* near-interface Si dangling bond backed by three O at the nitrided SiO2/Si0.75Ge0.25(110) interface, Si0.75Ge0.25(110) strained to Si, 6.1 Å into the amorphous SiO2 from interface 1, total charge 0, reaction: Si• + HF → Si-F + H: RPBE (remark: one path at one site in one model; the released atom ends up bonded, not free; the reactants have a lower arrangement; not checked against measurements) energy of the initial state relative to the neutral dangling bond alone and HF in the gas 0.01 eV
* Ge DB backed by three Ge atoms near the Ge(001)/GeO2 interface, 1.5 Å into the Ge from interface 2, total charge 0, reaction: Ge• + HF → Ge-F + H: HISS (remark: one path at one site in one model; the released atom ends up bonded, not free; not checked against measurements) energy of the initial state relative to the neutral dangling bond alone and HF in the gas -0.15 eV, energy of the transition state relative to the neutral dangling bond alone and HF in the gas 1.65 eV, energy of the final state relative to the neutral dangling bond alone and HF in the gas 1.03 eV